Calculations on the Mo_Cu–F_Cu defect pair in Cu (copper) [Fm-3m] (108-site supercell, 4.58 Å apart, on lattice sites 4.37 Å apart, sharing no host neighbours) with PBEsol on rescaled r2SCAN geometries (remark: the same calculation in r2SCAN missed its lab check on indium's pairs in Cu and Ag) yield a binding energy (positive if they attract) of 0.071 eV.